Calculated properties

## B1 Cu2 Pt6 (Fm-3m, No. 225)
DFT (r2SCAN) results
imaginary dielectric function ε_2 (interband only) at 3 eV: 9.4
imaginary dielectric function ε_2 (interband only) at 5 eV: 6.2